Simulation summary

mBJ run on cadmium mercury zinc sulfide CdHg2Zn2S5 in Imm2, +1.5% biaxial strain in the (010) plane finished: conduction-band effective mass = 0.23 m0
revPBE run on copper zinc zirconium sulfide Cu2ZnZrS4 in I-4 finished: conduction-band effective mass = 0.66 m0
DFT-PBE run on indium gallium phosphide InGa2P3 in Cmc21, +2% uniaxial strain along [100], other dimensions held finished: conduction-band effective mass = 0.08 m0
SCAN run on CsCuCl3 (caesium copper trichloride) in C2221 finished: conduction-band effective mass = 4.01 m0
PBE+D3(BJ) run on indium aluminum nitride InAlN2 in P3m1, +2.25% uniaxial strain along [1-100] finished: conduction-band effective mass = 0.15 m0
DFT-PBEsol run on Se1 Te2 Zn3 in I-4m2 finished: conduction-band effective mass = 0.08 m0
DFT-PBE run on YSi2TaO8 in I-4 (remark: doubtful) finished: conduction-band effective mass = 4.38 m0
DFT-PBEsol run on Ga2 S2 Te1 in I41md, +1.2% biaxial strain in the (001) plane finished: conduction-band effective mass = 0.39 m0
PBE+D3(BJ) run on Mo2 S3 Se1 in P-3m1, +3% biaxial strain in the (0001) plane finished: conduction-band effective mass = 0.58 m0
GLLB-SC run on Mg1 N4 Si2 Zn1 in P21, -4.5% uniaxial strain along [001] finished: conduction-band effective mass = 0.36 m0
GLLB-SC run on magnesium zinc oxide MgZn2O3 in P3m1 finished: conduction-band effective mass = 0.34 m0
GLLB-SC run on Mo4 S1 Se1 Te6 in Pm finished: conduction-band effective mass = 0.79 m0
DFT-PBE run on lanthanum gadolinium oxide LaGd3O6 in P3m1 (remark: doubtful) finished: conduction-band effective mass = 7.59 m0
DFT-PBEsol run on BaSrTi2O6 (BST 50/50) in P4/mmm finished: conduction-band effective mass = 0.57 m0
DFT-PBEsol run on Mg5Sn2O7 in C2/m, on the lattice of Mg5Zn2O7 finished: conduction-band effective mass = 0.48 m0
DFT-r2SCAN run on barium hafnium titanium oxide Ba3HfTi2O9 in Pmm2, +0.8% uniaxial strain along [010] finished: conduction-band effective mass = 0.88 m0
DFT-PBEsol run on CuAu-ordered AlGaAs2 finished: conduction-band effective mass = 0.06 m0
DFT (LDA) run on Pb2SnGeF8 in P4mm finished: conduction-band effective mass = 1.17 m0
DFT-PBEsol run on sodium arsenide NaAs in P212121, at 4 GPa finished: conduction-band effective mass = 0.25 m0
DFT-r2SCAN run on scandium aluminum nitride Sc2AlN3 in P-3m1 finished: conduction-band effective mass = 0.33 m0
DFT (LDA) run on scandium gallium aluminum antimonide Sc2GaAl2Sb5 in Imm2 finished: conduction-band effective mass = 0.80 m0
DFT-r2SCAN run on pyrochlore silver tantalate, +1.2% biaxial strain in the (110) plane finished: conduction-band effective mass = 0.45 m0
DFT-PBE run on In2 S1 Se1, 2D slab, -1.5% biaxial strain in its plane finished: conduction-band effective mass = 0.22 m0
LAK run on calcium palladium oxide Ca4PdO6 in R-3c, -2.4% biaxial strain in the (0001) plane finished: conduction-band effective mass = 1.74 m0
DFT-PBEsol run on Sn3SiC4 in P-43m finished: conduction-band effective mass = 0.58 m0
PBEsol+D3 run on Au2O3 (gold sesquioxide) in Fdd2 finished: conduction-band effective mass = 0.88 m0
DFT-PBEsol run on Al1 B1 N2 in Cm finished: conduction-band effective mass = 0.75 m0
MS2 run on indium gallium phosphide InGa3P4 in R3m, +3% biaxial strain in the (0001) plane, other dimensions held finished: conduction-band effective mass = 0.13 m0
DFT (LDA) run on MgCr2O4 (magnesium chromite) in I41/amd, +3% biaxial strain in the (001) plane finished: conduction-band effective mass = 0.85 m0
DFT (LDA) run on scandium indium nitride ScInN2 in R-3m finished: conduction-band effective mass = 0.39 m0
DFT-PBEsol run on Rb2SnPbI6 in P4/mmm finished: conduction-band effective mass = 0.11 m0
AM05 run on barium lanthanum niobium oxide Ba2LaNbO6 in C2/m, +1.5% biaxial strain in the (010) plane, other dimensions held finished: conduction-band effective mass = 0.76 m0